Simulation summary

Crystal; Space group; System; Functional; Remark; E_int of the pair (< 0 for attraction) [eV]
GaSn7Si6Ge10; P1; long dopant–dopant distance; LDA; doubtful: it includes the strain energy of another functional's geometry; 0.149
Ge2MgSb7Te14; Cm; long dopant–dopant distance; rVV10; doubtful: the reference from which the result counts may be unsound; 0.083
CdIn7P4As3Sb; P1; long dopant–dopant distance; OFR2; doubtful: it includes the strain energy of another functional's geometry; 0.297
Ta2Fe7NiRh2; P2_1; mid pair; CHGNet 0.3.0 (machine-learned potential); -; -0.009
Ta4PdIr11; P4/mmm; middle pair; r²SCAN+SOC; doubtful: it includes the strain energy of another functional's geometry; 0.076
Ti5NbNi6Ag3; Cm; long dopant–dopant distance; r²SCAN; doubtful: it includes the strain energy of another functional's geometry; -0.019
FeCo11Ni3Cu3; P3; far pair; EAM (force field); -; -0.009
Zr6Si2O15F; Cm; long dopant–dopant distance; HSE; doubtful: the reference from which the result counts may be unsound; -0.863